rhombohedral CuAs2PtO6 (R3) by MACE-MPA-0 (machine-learned potential) -> elastic modulus C44 4.61 GPa, polycrystalline Poisson's ratio ν (Hill average) 0.369, polycrystalline longitudinal sound velocity 2.811 km/s, S-wave velocity of the polycrystalline material 1.282 km/s, ΘD (elastic) 179.9 K
rhombohedral Al2NP (R3m) by rev-vdW-DF2 -> elastic modulus C44 51.58 GPa, polycrystalline Poisson's ratio ν (Hill average) 0.277, Vickers hardness (empirical model) 8.814 GPa, polycrystalline longitudinal sound velocity 8.362 km/s, S-wave velocity of the polycrystalline material 4.642 km/s, ΘD (elastic) 621.9 K
tetragonal Al3LaMg4 (P4/mmm), with the lattice vectors of Mg4LaGa3 by PET-OMat-S (machine-learned potential) -> elastic modulus C44 39.14 GPa, polycrystalline Poisson's ratio ν (Hill average) 0.263, polycrystalline longitudinal sound velocity 6.036 km/s, S-wave velocity of the polycrystalline material 3.424 km/s, ΘD (elastic) 399.4 K
trigonal Zn5Cd3S4Se4 (P3m1) by Stillinger-Weber (force field) -> elastic modulus C44 31.13 GPa, polycrystalline Poisson's ratio ν (Hill average) 0.294, polycrystalline longitudinal sound velocity 4.820 km/s, S-wave velocity of the polycrystalline material 2.606 km/s, ΘD (elastic) 304.4 K
tetragonal Ni4Co3 (I4/mmm) by MEAM (force field) -> elastic modulus C44 112.0 GPa, polycrystalline Poisson's ratio ν (Hill average) 0.302, polycrystalline longitudinal sound velocity 6.003 km/s, S-wave velocity of the polycrystalline material 3.200 km/s, ΘD (elastic) 478.8 K
tetragonal TiHf4BN4 (I4/m) by MACE-MPA-0 (machine-learned potential) -> elastic modulus C44 146.5 GPa, polycrystalline Poisson's ratio ν (Hill average) 0.246, polycrystalline longitudinal sound velocity 6.351 km/s, S-wave velocity of the polycrystalline material 3.688 km/s, ΘD (elastic) 538.0 K
tetragonal InIr2Ta (P4/mmm) by PET-OMat-S (machine-learned potential) -> elastic modulus C44 68.83 GPa, polycrystalline Poisson's ratio ν (Hill average) 0.400
TiGe2 (I4/mmm), on the lattice of MoGe2 by DFT-PBEsol -> elastic modulus C44 114.0 GPa